When Ag3TaTe4 (space group P-43m) (temperature: 900, bands: hse06, carriers: electrons, doping: 19) is calculated with AMSET without the carriers' screening of phonons (r2SCAN's bands fitted to HSE06's, with spin-orbit coupling), the Seebeck coefficient calculated with AMSET at 900 K and an electron concentration of 10¹⁹ cm⁻³ is -540 uV/K, the AMSET-calculated power factor (PF) at 900 K, maximised over electron concentration is 11.4 μW/(cm K²), the AMSET power factor at 900 K and optimal electron doping along the most favourable axis is 11.4 μW/(cm K²), the ratio of the maximum n-type power factor along the best axis to the worst-axis power factor at the same carrier concentration (AMSET, 900 K) is 1.0 and the ZT at optimal n-type doping (T = 900 K, assumed κ_L) is 0.84.
When Y3NaSe4 (space group Cmmm) is calculated with r2SCAN, with independent particles, the extinction coefficient k of the film at 248 nm is 1.03 and the Re(ñ) of the film at 248 nm is 2.77.
When Na2PdH4 (space group I4/mmm) is calculated with r2SCAN+rVV10, the formation energy from the elements is -0.3 eV per atom.
When HfAg2O3 (space group R3c) (temperature: 900, bands: hse06, carriers: electrons, doping: 19) is calculated with strained cells' levels (r2SCAN, without spin-orbit coupling), the electron deformation potential is 4.5 eV.
We ran linear response in r2SCAN on PdGa2 (space group Fm-3m) (spin-orbit: if heavy) and found that its dimensionless e-ph coupling constant is 0.83.
We ran HSE06 hybrid DFT on BaB6O4N4 (space group Pmna) (no spin) and found that its computed minimum vertical gap between the valence and conduction bands is 4.74 eV and its volumetric mass density is 3.10 g/cm³.
We ran r2SCAN meta-GGA on Al2ZnAs2Te (space group Pmn2_1) and found that its magnetic moment is 0.0 μ_B/atom.
We ran r2SCAN meta-GGA on Y2Ni2O7 (space group Fd-3m) and found that its volumetric mass density is 5.73 g/cm³, its energy above the convex hull of competing phases is 16 meV/atom and its cohesive energy (E_coh) is 5.68 eV per atom.